Calculated properties

PBEsol run on Pt4GeSi (C2/m, No. 12) finished: average volume per atom = 15.9 Å3/atom
PBE run on PdNiGe (P3m1), -0.8% biaxial strain in the (0001) plane finished: lattice parameter a = 4.035 Å, lattice constant c = 6.080 Å, mass density = 9.210 g/cc, average nearest-neighbor distance ⟨dNN⟩ = 2.419 Å, shortest bond length from Pd to its first coordination sphere = 2.444 Å, longest Pd–X distance (X = first-shell neighbor) = 3.279 Å; vs experimental value: unstrained PdNiGe (PbFCl type, P4/nmm): density = 9.74 g/cm³ (X-ray density, X-ray diffraction)
r2SCAN+rVV10 run on Pb2ZrTiO6 (P4/mmm, No. 123) (remark: without LO-TO splitting) finished: highest optical phonon frequency at Γ = 767 cm^-1
PBE run on YVB4 (Pmmm, No. 47), lattice parameters set to YNbB4 values finished: calculated Eg = 0.00 eV
PBE run on TaGeSi (I4mm, No. 107) finished: heat of formation = -0.27 eV atom⁻¹
PBE+U run on Rb2KGdCl6 (Fm-3m, No. 225) finished: net magnetic moment μ = 0.70 μB/atom
HSE06 run on MgSnO2 (I4mm) finished: calculated Eg = 2.90 eV
LAK run on Y2PdInGe4 (P4/mmm), on the lattice of Y2PdInSn4 finished: density of states N(E) averaged over approximately EF ± 0.2 eV = 0.495 states/eV per atom
PBEsol run on SrCaNi4As4 (C2/m, No. 12) finished: average volume per atom = 16.6 Å3/atom
PBE run on InTe, ultrathin sheet finished: calculated smallest valence-to-conduction band gap at the same k-point = 1.453 eV
r2SCAN run on cubic TiAl3 finished: bulk modulus K = 116 GPa; vs experimental value: TiAl3 (tI8, I4/mmm): bulk modulus = 105.6 GPa (polycrystal, average of single-crystal constants)
HSE06 run on Sb6Se2Te7 (C2/m, No. 12) finished: calculated Eg = 0.44 eV
SevenNet-l3i5 (machine-learned potential) run on Sn3Ge3As8 (R3) (remark: without LO-TO splitting) finished: highest optical phonon frequency at Γ = 217 cm^-1
LDA run on KMgSb (P4/nmm, No. 129), -1.5% (001) biaxial strain finished: perpendicular strain ε⊥ along the (001) normal = 1.169 %
optB88-vdW run on LiNiAl2 (Fm-3m, No. 225) finished: density of states N(E) averaged over approximately EF ± 0.2 eV = 0.248 states/eV per atom, average Fermi velocity = 9.420 10⁵ m/s
PBEsol run on HfZrMo2O8 (P2/m) finished: net magnetic moment μ = 0.33 μB/atom